DFT results

TiSi₂ [Fddd], I hopping between interstitial positions, in its equilibrium configuration I kicks out a host Si atom and occupies its site
functional: PBEsol on rescaled r2SCAN geometries
remark: not checked against measurements; the small cell strains the interstitial, raising its energy; the small cell strains the saddle, raising its energy; one hop wasn't confirmed by a DFT saddle, so a barrier may be higher
Em (3D diffusion, without ZPE): 3.18 eV
migration energy Em for three-dimensional diffusion including r2SCAN ZPE: 3.17 eV

Ta [P42/mnm], He migration by the interstitial mechanism
functional: RPBE on rescaled r2SCAN geometries
remark: not checked against measurements
Em (3D diffusion, without ZPE): 0.51 eV
migration energy Em for three-dimensional diffusion including r2SCAN ZPE: 0.53 eV